First-principles data

With r2SCAN meta-GGA, we obtain for AlGa2N2P in Imm2, no. 44 an enthalpy of formation of -0.65 eV per atom.

Calculations on PbGeS2 in P4/mmm, no. 123 with PET-OMat-S (machine-learned potential) yield an enthalpy of formation of -0.30 eV per atom.

Calculations on FeAuSb4 in P2/m with BEEF-vdW yield an enthalpy of formation of 0.01 eV per atom.

With DFT (PBEsol), we obtain for Ga2In2YAs5 in Immm, no. 71 an enthalpy of formation of -0.26 eV per atom.

With N12, we obtain for AlZn3Pd4 in I4/mmm, no. 139 an enthalpy of formation of -0.66 eV per atom.

With DFT (PBEsol), we obtain for Cd2PbSiBi4 in I-42m, no. 121 an enthalpy of formation of 0.24 eV per atom.

Calculations on CuRh2Ge in Fm-3m, no. 225 with RPA@r2SCAN yield an enthalpy of formation of -0.40 eV per atom.

With r2SCAN meta-GGA, we obtain for NaSrCoH6 in F-43m an enthalpy of formation of -0.48 eV per atom.

With r2SCAN meta-GGA, we obtain for InScLi2S4 in P2221, no. 17 an enthalpy of formation of -1.49 eV per atom.

With DFT (PBEsol), we obtain for ZrSc4N5 in I4/m, no. 87 an enthalpy of formation of -2.09 eV per atom.

Calculations on In3AuCu in P2/m, no. 10 with r2SCAN meta-GGA yield an enthalpy of formation of -0.08 eV per atom.

With HSE06 hybrid DFT, we obtain for BiAgSrBa in F-43m, no. 216 an enthalpy of formation of -0.73 eV per atom.

Calculations on K2Pb2AsP in R3m with HSE06 hybrid DFT yield an enthalpy of formation of -0.34 eV per atom.

With MACE-MPA-0 (machine-learned potential), we obtain for CdZnSr4Ge4O2S12 in P-4, no. 81 an enthalpy of formation of -1.26 eV per atom.

Calculations on Cu2AgRbH4 in F-43m, no. 216 with r2SCAN meta-GGA yield an enthalpy of formation of 0.20 eV per atom.

With DFT (PBEsol), we obtain for MgGaFe6 in P4/mmm, no. 123 an enthalpy of formation of 0.06 eV per atom.

Calculations on Y5CSe4 in I4/m with DFT (PBEsol) yield an enthalpy of formation of -1.62 eV per atom.

With SevenNet-l3i5 (machine-learned potential), we obtain for In3Cu3Pd4Ni2 in P3m1, no. 156 an enthalpy of formation of -0.21 eV per atom.

With r2SCAN meta-GGA, we obtain for Cu3Ag4Ni in C2/m, no. 12 an enthalpy of formation of 0.18 eV per atom.

Calculations on FeGe2C6P6 in P-31m, no. 162 with rVV10 yield an enthalpy of formation of 0.98 eV per atom.

With vdW-DF-cx, we obtain for iodine trifluoride in P-1, no. 2 (remark: doubtful: it includes the strain energy of another functional's geometry) an enthalpy of formation of -1.35 eV per atom.

With DFT (PBEsol), we obtain for Nd2MnReGe2 in P-4m2 an enthalpy of formation of -0.38 eV per atom.

With WC, we obtain for Ni4PdPt2 in C2/m, no. 12 (ferromagnetic order) (remark: doubtful: it includes the strain energy of another functional's geometry) an enthalpy of formation of -0.01 eV per atom.

With DFT (PBEsol), we obtain for Sn4Pd3 in C2/m, no. 12 an enthalpy of formation of -0.51 eV per atom.

Calculations on C4H3RuO4P in Cc, no. 9 with rev-vdW-DF2 (remark: doubtful: it includes the strain energy of another functional's geometry) yield an enthalpy of formation of -0.49 eV per atom.

With PET-OMat-S (machine-learned potential), we obtain for In2Co2Rh4BC in I4/mmm, no. 139 an enthalpy of formation of -0.20 eV per atom.

Calculations on NiAu3Ta in C2/c, no. 15 with r2SCAN meta-GGA yield an enthalpy of formation of -0.04 eV per atom.

With DFT-LDA, we obtain for GaNiIrCd in F-43m, no. 216 an enthalpy of formation of -0.09 eV per atom.

With DFT-LDA, we obtain for OsTlI6 in R-3m (remark: doubtful: it includes the strain energy of another functional's geometry) an enthalpy of formation of -0.52 eV per atom.

Calculations on Sr2Zn2As3 in C2/m with r2SCAN meta-GGA yield an enthalpy of formation of -0.96 eV per atom.

With vdW-DF2, we obtain for NiPtIr2 in Pmm2, no. 25 (remark: doubtful: it includes the strain energy of another functional's geometry) an enthalpy of formation of 0.15 eV per atom.

With vdW-DF, we obtain for AlZn2O4 in I4/mmm, no. 139 (remark: doubtful: it includes the strain energy of another functional's geometry) an enthalpy of formation of -1.70 eV per atom.